Computed values

Formula & Space group & Case & Method & Remark & Result & measured \\
\hline
BaLa2Mn2O7 & I4/mmm & - & vdW-DF-C09 & - & DOS near EF (about ±0.4 eV) 0.171 states/eV per atom; spin polarisation in the vicinity of the Fermi level 3.29 %; max. atomic spin moment ms 3.570 μB & - \\
Rb2CuAuI2Br4 & Fmmm & - & DFT-r2SCAN & - & V/N 34.5 Å³ per atom & - \\
BaBrI & P-62m & - & DFT-HSE06 & - & electron band mass 0.56 m₀ & - \\
Lu2TiO5 & C2/c & neutral vacancy on the Lu sublattice, 32-atom simulation cell, with respect to the elemental phases & DFT-r2SCAN & - & formation enthalpy 13.14 eV & - \\
Zr2VGe6 & C222 & - & DFT-r2SCAN & - & lattice parameter a 5.019 angstrom; lattice constant b 8.792 angstrom; cell length c 6.901 angstrom; density ρ 7.299 g/cm3; average nearest-neighbour interatomic distance 2.670 angstrom; mean bond length at the Zr site for 10-fold coordination 2.857 angstrom & - \\
Sr2ZrTaO6 & P-1 & - & DFT-PBEsol & - & DOS near EF (about ±0.4 eV) 0.219 states/eV per atom & - \\
AuAgIn & I4mm & (110) face, 11.2-Å-thick slab & DFT-PBEsol & - & E_surf 0.70 J/m² & - \\
LaPt4CuGa2 & R-3m & - & DFT-r2SCAN & - & lattice parameter a 4.252 angstrom; cell length c 26.77 angstrom & - \\
Pd7Ni5 & C2/m & - & MACE-MPA-0 (machine-learned potential) & - & V/N 13.7 Å³ per atom & - \\
LiCuAg2Cl4 & I-42m & - & WC & doubtful: it includes the strain energy of another functional's geometry & ΔE_mix vs. I-42m LiAg3Cl4 and I-42m LiCu3Cl4 4.025 meV per atom & - \\
Mg6InAl & P4/mmm & Mn substituting for Mg (next to 4 In and 8 Mg), 1 in 24 & r²SCAN+rVV10 & doubtful & net μ_spin per cell 3.459 μB & - \\
ScMo5 & Cmmm & (100) face, 11.1-Å-thick slab & DFT-HSE06 & doubtful: it includes the strain energy of another functional's geometry & E_surf 2.65 J/m² & - \\
Ta4SeS7 & Pm & - & rev-vdW-DF2 & - & V/N 19.5 Å³ per atom & - \\
Ti5Ru8Al3 & P2/m & neutral Ru vacancy (next to 6 Ru and 8 Ti), 32-atom cell & r²SCAN+SOC & - & DOS near EF (about ±0.4 eV) 0.473 states/eV per atom & - \\
Ca2Au2PSb & P3m1 & - & r²SCAN+SOC & doubtful & DOS near EF (about ±0.4 eV) 0.242 states/eV per atom & - \\
WMoSeTe3 & - & isolated sheet & DFT-PBEsol & doubtful & ionization potential 5.05 eV & - \\
Ca2RhNi3Sb4 & P-4m2 & neutral Sb antisite on the Ca site, 30-atom simulation cell, with respect to the elemental phases & MS-PBEl & doubtful: it includes the strain energy of another functional's geometry & formation enthalpy 2.16 eV & - \\
Cr23C6 & Fm-3m & - & r²SCAN+rVV10 & - & E_f 0.08 eV/atom & formation enthalpy = -328.4 kJ/mol (cubic, 298 K) \\
NaYO2 & C2/c & neutral vacancy on the Na sublattice (site 2 of 2), 32 atoms/cell & DFT-PBEsol & - & net μ_spin per cell 0.998 μB; max. atomic spin moment ms 0.183 μB & - \\
Rh3In & I4/mmm & Ni at the Rh position (site 2 of 2), with 16.7% nickel & AM05+SOC & - & DOS near EF (about ±0.4 eV) 1.132 states/eV per atom; net μ_spin per cell 0.848 μB; max. atomic spin moment ms 0.255 μB; largest orbital moment magnitude on any atom 0.014 μB & - \\
Y3ZrAs4 & Cmmm & Ge at the As position (next to 4 Y and 2 Zr), site fraction 1/16 & DFT-r2SCAN & - & lattice parameter a 8.112 angstrom; lattice constant b 11.44 angstrom; cell length c 4.037 angstrom; average nearest-neighbor distance at the 6-coordinate dopant site 2.842 angstrom; change in cell volume per atom 0.234 % & - \\
Hf4CoAg & P4/mmm & (110) face, 4.5-Å-thick slab & mBEEF & - & net magnetic moment μ 0.00 μB/atom & - \\
Ir2Ni3Cu3Al8 & P4mm & neutral vacancy on the Cu sublattice (next to 8 Al, 5 Cu and 1 Ni), 32-atom simulation cell, with respect to the elemental phases & DFT-r2SCAN & - & formation enthalpy 0.61 eV & - \\
CaYAuAg & F-43m & - & DFT-r2SCAN & - & lattice parameter a 7.207 angstrom & - \\